Computed values

Cd2 Mg1 Mo1 O6 (R3, No. 146) was studied in DFT (r2SCAN), where its mass density equals 6.32 g/cm³, its energy relative to competing phases equals 57 meV per atom and its cohesive energy Ec equals 4.60 eV atom⁻¹.
Cs1 Cu1 Se3 Zr1 (Cmcm, No. 63) was studied in DFT (r2SCAN), where its calculated minimum direct band gap equals 0.53 eV.
Within hybrid DFT (HSE06), Li4CdAs2 (R3m) is found to have a calculated bandgap energy of 1.17 eV.
Within DFT (PBEsol), Au2 Pd1 (I4/mmm, No. 139) is found to have an Allen–Dynes logarithmic average frequency of 11.0 meV and a product λ⟨ω²⟩ of EPC constant and mean square phonon frequency of 22 meV².
Within DFT (r2SCAN), Li5Ta5W3O24 (R3) is found to have an E_form of -2.73 eV atom⁻¹.
Within r2SCAN+rVV10, Bi3 Cl1 O2 S2 (P4/nmm, No. 129) is found to have a m*_DOS,e of 1.16 m_0, a m*e along the lightest axis of 0.17 m_0, a heaviest principal electron mass of 10.38 m_0, an energy separation to the next conduction band at the CBM of 0.15 eV, a valence-band DOS effective mass of 1.04 m_0 and a smallest principal effective mass of holes of 0.13 m_0.
Within r2SCAN+rVV10, Br3 Ge4 I1 Te2 (R3m, No. 160) is found to have a mass density of 5.22 g/cm³, an energy relative to competing phases of 54 meV per atom and a cohesive energy Ec of 2.99 eV atom⁻¹.
Bi1 Ir1 Zr1 (F-43m, No. 216) was studied in r2SCAN+D4, where its magnetic moment per atom equals 0.00 Bohr magnetons per atom.
rosiaite-type calcium metaantimonate was studied in G0W0 from r2SCAN, where its min. Eg^dir (G0W0, r2SCAN start) equals 5.92 eV and its r2SCAN-based G0W0 direct–fundamental gap difference equals 0.33 eV.
chalcopyrite copper aluminum ditelluride was studied in HSE06, on the structure from r2SCAN+rVV10, of the electrons alone, at long wavelengths, where its refractive index n (HSE06) equals 2.794 and its birefringence Δn calculated with HSE06 equals 0.002. When CuAlTe2 (I-42d) is measured, the refractive index is 3.3 (chalcopyrite).
Within DFT (PBE), Li2 O2 Pb1 (Fdd2, No. 43) is found to have a valence-band DOS effective mass of 3.721 m_0 and a VB1–VB2 splitting at the VBM of 1.38 eV.
δ-Pd2Al3 was studied in DFT (r2SCAN), where its E_form equals -0.79 eV atom⁻¹.
Within a constant relaxation time in r2SCAN with spin-orbit coupling, copper(I) chloride (P3121, No. 152) (temperature: 600, doping: 21) is found to have a thermopower at 600 K for hole doping of 10²¹ cm⁻³ within the constant scattering time approximation of 228 μV/K.
LiIn2SbO6 (Pmn21) was studied in hybrid DFT (HSE06), where its calculated minimum direct band gap equals 3.68 eV.
Cd2ZnTeO6 (P21/c) was studied in G0W0 from r2SCAN, before the exciton, where its calculated G0W0 band gap without excitonic effects equals 3.19 eV.
LaCo2B2 (I4/mmm) was studied in r2SCAN+rVV10, where its mass density equals 7.08 g/cm³, its energy relative to competing phases equals -50 meV per atom, its cohesive energy Ec equals 5.80 eV atom⁻¹ and its density of states at the Fermi level equals 0.40 per eV per atom.